DFT results

Task: estimate the r2SCAN+rVV10 result for an unsupported 5-cation-layer Hf₀.₅Zr₀.₅O₂ (111) slab cleaved from the centrosymmetric orthorhombic Pbcn phase (Miller indices referred to a 4.9 × 5.7 × 5.2 Å cell, alternating Hf and Zr planes, 4 H₂O adsorbed per 48 Å² cell on each surface) (remark: not checked against measurements).
Answer: surface stress along the 7.18 Å cell edge (tensile positive) 0.28 N/m, surface stress component perpendicular to the 7.18 Å axis (positive in tension) 0.22 N/m and magnitude of the shear component of the surface stress along the 7.18 Å axis 0.02 N/m